Cr$_{9}$Ru$_{4}$ in R$\bar{3}$m, 99Ru Mössbauer effect by r2SCAN -> average Mössbauer isomer shift (IS) referenced to ruthenium metal 0.00 mm/s
C5H11O6P in P-1 by r2SCAN+rVV10 -> calculated VBM–CBM gap 5.84 eV